DFT results

Pca21-phase ZrO₂ doped with 3.12% Al and 3.12% Ga (cation-site basis) and containing 1.56% compensating O vacancies (O-site basis), zero pressure, one Zr₃₀AlGaO₆₃ SQS | r2SCAN+rVV10 | volume per cation site 33.67 Å³ | mean polar displacement of the anions from their fluorite sites 0.234 Å
HfO₂ (polar orthorhombic, Pca2_1) with Zr on 25% of cation sites, dopants filling adjacent cation planes in turn, the planes perpendicular to the orthorhombic c axis of the polar phase, stress: 0, cell: Hf₂₄Zr₈O₆₄, polarization reversal path: lowest found without constraints, formula units switched: 32 | r2SCAN+rVV10 | volume per cation site (at the transition state) 33.03 Å³ | calculated band gap (at the transition state) 4.70 eV